- Si–C scission (cluster: Si(OSiH₃)(OH)₂-CH₃, model for: low-k SiCOH, etchant: aq. HF with H₃O⁺), 1 M pre-complexed etchant, +3 explicit H2O, associative route: r2SCAN-D4/SMD//B3LYP-D4 (remark: this method missed its lab check) free energy of activation ΔG_act (25 °C, max. rise from reactants or any prior minimum) 147.0 kJ mol⁻¹, log10 of the pseudo-first-order Eyring rate constant per bond in s⁻¹ at 25 °C and 1 mol/L preassociated etchant -13.0
- reaction of the SiGe model cluster Ge(SiH₃)₂(OH)-SiH₃ with OH⁻ and N(CH₃)₄⁺ in water that breaks the Ge–Si bond, 1 M pre-complexed etchant, +3 explicit H2O, associative route: r2SCAN-D4/SMD//B3LYP-D4 (remark: this method missed its lab check; ωB97M-V's barriers for Ge and SiGe are far above those from measured etch rates) free energy of activation ΔG_act (25 °C, max. rise from reactants or any prior minimum) 87.7 kJ mol⁻¹, log10 of the pseudo-first-order Eyring rate constant per bond in s⁻¹ at 25 °C and 1 mol/L preassociated etchant -2.6
- Si–Si bond scission by HF₂⁻ in water for the silicon model cluster Si(SiH₃)F₂–SiH₃, associative pathway, 2 additional explicit waters, etchant concentration 1 mol/L: PBE0-D3(BJ)/SMD//B3LYP-D4 (remark: this method missed its lab check) free energy of activation ΔG_act (25 °C, max. rise from reactants or any prior minimum) 64.8 kJ mol⁻¹, log10 of the pseudo-first-order Eyring rate constant per bond in s⁻¹ at 25 °C and 1 mol/L etchant 1.4
- the aqueous cleavage of the In-O bond of In(OH)2(H2O)-OGa(OH)2(H2O) (a cluster model of an oxide of In, Ga, Zn or Sn, such as IGZO or ITO) by H3PO4, 3 further explicit waters, etchant at 1 mol/L, a path on which the metal first binds the new group: r2SCAN-D4/SMD//B3LYP-D4 (remark: this method missed its lab check; the metal has fewer neighbors than in many solids, so may react far more easily than its film; the metal may hold too few waters; ωB97M-V's barriers on metals are below measured ones; forms with a further bridge, which can be much lower, were left out) free energy of activation ΔG_act (25 °C, max. rise from reactants or any prior minimum) 38.4 kJ mol⁻¹, log10 of the pseudo-first-order Eyring rate constant per bond in s⁻¹ at 25 °C and 1 mol/L etchant 6.1
- splitting of Ge(OH)₃-OSiH₃ (model cluster for the oxide of SiGe) at its Ge–O bond with OH⁻ as the etchant in aqueous medium, +1 explicit H2O, [etchant] = 1 M, associative route: ωB97M-V/C-PCM//B3LYP-D4 (remark: this method missed its lab check; with so few waters the barrier may be far off) free energy of activation ΔG_act (25 °C, max. rise from reactants or any prior minimum) 24.7 kJ mol⁻¹, log10 of the pseudo-first-order Eyring rate constant per bond in s⁻¹ at 25 °C and 1 mol/L etchant 8.5
- the aqueous cleavage of the Ti-O bond of Ti(OH)3-OTi(OH)3 (a cluster model of TiO2) by OH⁻, 6 further explicit waters, etchant at 1 mol/L, hydrolysis: ωB97M-V/SMD//B3LYP-D4 (remark: this method missed its lab check; the metal has fewer neighbors than in many solids, so may react far more easily than its film; the metal may hold too few waters; ωB97M-V's barriers on metals are below measured ones; forms with a further bridge, which can be much lower, were left out) free energy of activation ΔG_act (25 °C, max. rise from reactants or any prior minimum) 36.6 kJ mol⁻¹, log10 of the pseudo-first-order Eyring rate constant per bond in s⁻¹ at 25 °C and 1 mol/L etchant 6.4
- aqueous cleavage of the Si-C bond of SiF₃-CH₂OH (a cluster model of a low-k film, as made or after a plasma) by acid hydrolysis with H₃O⁺, associative pathway, 3 additional explicit waters, etchant concentration 1 mol/L: ωB97M-V/C-PCM//B3LYP-D4 (remark: this method missed its lab check; probably too high, as the hydronium must stay beside the bond) free energy of activation ΔG_act (25 °C, max. rise from reactants or any prior minimum) 184.7 kJ mol⁻¹, log10 of the pseudo-first-order Eyring rate constant per bond in s⁻¹ at 25 °C and 1 mol/L etchant -19.6
- reaction of OH⁻ with SiF₃-CH₂F in water that breaks the Si-C bond (cluster model of an as-made or post-plasma low-k film), associative pathway, 3 additional explicit waters, etchant concentration 1 mol/L: PBE0-D3(BJ)/SMD//B3LYP-D4 (remark: this method missed its lab check) free energy of activation ΔG_act (25 °C, max. rise from reactants or any prior minimum) 133.4 kJ mol⁻¹, log10 of the pseudo-first-order Eyring rate constant per bond in s⁻¹ at 25 °C and 1 mol/L etchant -10.6
- aqueous cleavage of the Si-O bond of Si(OH)3-OAs(OH)2 (a cluster model of arsenic-doped oxide) by two HF, 1 M pre-complexed etchant, +3 explicit H2O, associative route: ωB97M-V/SMD//B3LYP-D4 (remark: this method missed its lab check) free energy of activation ΔG_act (25 °C, max. rise from reactants or any prior minimum) 54.6 kJ mol⁻¹, log10 of the pseudo-first-order Eyring rate constant per bond in s⁻¹ at 25 °C and 1 mol/L preassociated etchant 3.2
- aqueous cleavage of the Si-C bond of SiF₃-CH₂NH₂ (a cluster model of a low-k film, as made or after a plasma) by acid hydrolysis with H₃O⁺, associative pathway, 3 additional explicit waters, etchant concentration 1 mol/L: ωB97M-V/SMD//B3LYP-D4 (remark: this method missed its lab check) effective activation Gibbs energy at 25 °C (maximum rise above the lowest preceding minimum, reactants and off-path minima included) 124.5 kJ mol⁻¹, log10 of the pseudo-first-order Eyring rate constant per bond in s⁻¹ at 25 °C and 1 mol/L etchant -9.0, log_10 of the per-bond second-order Eyring rate constant (M⁻¹ s⁻¹) at 25 °C in the dilute limit -2.0
- the aqueous oxidation of the Si-H bond of Si(SiH3)2(OH)-H (a cluster model of silicon) by H2SO5, 3 further explicit waters, etchant at 1 mol/L, its parts already together, multistep oxidation: ωB97M-V/C-PCM//B3LYP-D4 (remark: this method missed its lab check) free energy of activation ΔG_act (25 °C, max. rise from reactants or any prior minimum) 119.5 kJ mol⁻¹, log10 of the pseudo-first-order Eyring rate constant per bond in s⁻¹ at 25 °C and 1 mol/L preassociated etchant -8.1
- Ge(SiH₃)₃–SiH₃ + H₃O⁺(aq) (Ge–Si acid hydrolysis, SiGe cluster model), with 3 extra explicit water molecules and 1 M etchant, via a direct route with no adduct, other than the lowest route identified: PBE0-D3(BJ)/SMD//B3LYP-D4 (remark: this method missed its lab check; ωB97M-V's barriers for Ge and SiGe are far above those from measured etch rates) free energy of activation ΔG_act (25 °C, max. rise from reactants or any prior minimum) 209.4 kJ mol⁻¹
- reaction in which HF, acting with H₃PO₄, splits the Si–O bond of Si(CH₃)₂(OH)–OSiH₃ (a cluster model of a low-dielectric-constant organosilicate) in water, 3 additional explicit water molecules, 1 M preassociated etchant, alternative associative pathway, not the lowest path found: ωB97M-V/C-PCM//B3LYP-D4 (remark: this method missed its lab check) free energy of activation ΔG_act (25 °C, max. rise from reactants or any prior minimum) 87.2 kJ mol⁻¹
- Ta–O bond cleavage in TaO(OH)₂-OTaO(OH)₂ (a cluster model of Ta₂O₅) by H₃PO₄ in aqueous solution, +4 explicit H₂O, c(etchant) = 1 mol/L, metal first coordinates the entering group, alternative to the most favorable path found: ωB97M-V/SMD//B3LYP-D4 (remark: this method missed its lab check; the vibrations don't confirm a saddle; the metal has fewer neighbors than in many solids, so may react far more easily than its film; the metal may hold too few waters; ωB97M-V's barriers on metals are below measured ones; forms with a further bridge, which can be much lower, were left out) free energy of activation ΔG_act (25 °C, max. rise from reactants or any prior minimum) 63.9 kJ mol⁻¹
- Si–O bond breaking by H2O in aqueous solution for Si(CF₃)(OH)₂–OSiH₃, a cluster model of a low-k dielectric film or silane monolayer, extra explicit H2O: 3, medium: pure water, mechanism: associative: ωB97M-V/SMD//B3LYP-D4 (remark: this method missed its lab check) free energy of activation ΔG_act (25 °C, max. rise from reactants or any prior minimum) 42.2 kJ mol⁻¹, log10 of the per-bond transition state theory rate in s⁻¹ at 25 °C in pure H2O 5.4
- oxidation of the Si–H bond of SiF₃-H in aqueous H₂O₂/HCl solution, 3 more explicit waters, c(etchant) = 1 mol/L, etchant preassembled, oxidation in multiple steps: ωB97M-V/SMD//B3LYP-D4 (remark: this method missed its lab check) free energy of activation ΔG_act (25 °C, max. rise from reactants or any prior minimum) 96.0 kJ mol⁻¹, log10 of the pseudo-first-order Eyring rate constant per bond in s⁻¹ at 25 °C and 1 mol/L preassociated etchant -4.0